Computed values

[r2SCAN-L] WMoO4 (Cmmm), -1.5% uniaxial strain along [001]: N(E) within ~0.2 eV of EF = 0.292 states/eV per atom, energy difference ΔE with respect to the unstrained lattice = 3.299 meV/atom, uniaxial normal stress (compression negative) = -6.261 GPa
[DFT-PBEsol] Al₃Co₄W (I4/mmm, tetragonal), at the lattice parameters of WRu₄Al₃: N(E) within ~0.2 eV of EF = 0.386 states/eV per atom, degree of spin polarisation around EF = 60.95 %, largest atomic spin magnetic moment = 0.822 μB
[DFT-r2SCAN] Ti2W (I4/mmm): N(E) within ~0.2 eV of EF = 1.592 states/eV per atom, average Fermi velocity = 2.804 10⁵ m/s
[SCAN] GaInPd₂ (Fm3̄m, cubic), at the lattice parameters of Pd₂InAl: N(E) within ~0.2 eV of EF = 0.359 states/eV per atom, average Fermi velocity = 9.501 10⁵ m/s
[AM05] Al₂ScSi₂ (P3̄m1, trigonal): N(E) within ~0.2 eV of EF = 0.359 states/eV per atom
[DFT-HSE06] C₂Si₂Ti₃V (P3m1, trigonal): N(E) within ~0.2 eV of EF = 0.447 states/eV per atom
[OFR2] AgF₆Mn (R3̄, rhombohedral): N(E) within ~0.2 eV of EF = 0.676 states/eV per atom, degree of spin polarisation around EF = 99.95 %, largest atomic spin magnetic moment = 2.529 μB
[r2SCAN+rVV10] stannite-type Cu₂MnSe₄Sn, under biaxial strain of +1% in the (001) plane: N(E) within ~0.2 eV of EF = 0.044 states/eV per atom, degree of spin polarisation around EF = 58.11 %, largest atomic spin magnetic moment = 4.409 μB
[SCAN] CrB-type BNi: N(E) within ~0.2 eV of EF = 0.269 states/eV per atom, average Fermi velocity = 5.085 10⁵ m/s
[DFT (LDA)] L12 Fe₃Pt, under biaxial strain of +1.5% in the (111) plane: N(E) within ~0.2 eV of EF = 1.328 states/eV per atom, average Fermi velocity = 2.754 10⁵ m/s, degree of spin polarisation around EF = -35.74 %, largest atomic spin magnetic moment = 2.586 μB [expt.: unstrained Fe3Pt (Cu3Au type, Pm-3m): ordered moment = 2.7 μB (for Fe, 4.2 K, atomically ordered)]
[DFT-r2SCAN] τ-AlMn (P4/mmm, tetragonal), +1% uniaxial deformation along [100], cell otherwise fixed: N(E) within ~0.2 eV of EF = 0.524 states/eV per atom, average Fermi velocity = 5.280 10⁵ m/s, degree of spin polarisation around EF = -45.24 %, largest atomic spin magnetic moment = 2.908 μB, energy difference ΔE with respect to the unstrained lattice = 1.182 meV/atom, uniaxial normal stress (compression negative) = 2.767 GPa [expt.: unstrained AlMn (τ, P4/mmm): ordered moment = 1.94 μB (for Mn)]
[DFT-HSE06] Zr4CN3 (Pm-3m): N(E) within ~0.2 eV of EF = 0.280 states/eV per atom